Formula  Symmetry  Method  Gap slope with pressure [meV/GPa]  Theoretical gap slope with log volume [eV]  Theoretical least direct gap slope with log volume [eV]  Hydrostatic bulk modulus [GPa]
TaHfLaO₆  No. 163  DFT (r2SCAN)  12.6  -1.68  -1.28  134